DFT results

Crystal & Symmetry & Case & Theory & Remark & Result \\
\hline
Hf2VC3 & P-3m1, No. 164 & (10-10) surface plane, 8.2 Å thick layer & DFT (PBEsol) & - & workfunction 3.35 eV \\
B5P2AsBiSb & P1, No. 1 & - & HSE06 hybrid DFT & - & theoretical density 5.959 g/cm³; average nearest-neighbor distance ⟨d_NN⟩ 2.038 Å; lattice constant a 4.888 Å; lattice parameter b 5.946 Å; c 6.004 Å; avg. distance from Sb to its 4 NNs 2.242 Å \\
V4Cr3Ir & P4/mmm, No. 123 & - & OFR2 & - & D(E) averaged from about 0.4 eV below to about 0.4 eV above E_F 0.607 states/eV per atom \\
As2SSe2 & P-1, No. 2 & neutral interstitial lithium atom (Li_i), 50 atoms per supercell, pure elements as reference & BEEF-vdW & doubtful: it includes the strain energy of another functional's geometry & E_f -1.15 eV \\